Calculated properties

[LAK with a full core hole on r2SCAN geometries] amorphous form of InGaZnO₄, O atom (of a hydroxyl; neighbours Zn at 2.03 Å (which has 4 O), In at 2.19 Å (5 O), Zn at 2.42 Å (5 O); H at 0.977 Å; 0.98 Å from the defect) at interstitial H (charge +1; as a hydroxyl; nearest metals Ga at 2.3 Å, Zn at 2.5 Å, Zn at 2.5 Å, In at 2.6 Å and Zn at 2.7 Å), 1 eV smearing, energy calibration from the experimental ZnO peak position (remark: such values missed their lab check; a learned potential made the glass): onset of the O K-edge absorption (where the cross-section reaches 0.25 Mb) = 533.32 eV, centroid of the O K-edge absorption (over 528 to 548 eV) = 539.06 eV, peak energy of the O K-edge absorption (1st of 2 peaks) = 536.0 eV, peak energy of the O K-edge absorption (2nd of 2 peaks) = 538.5 eV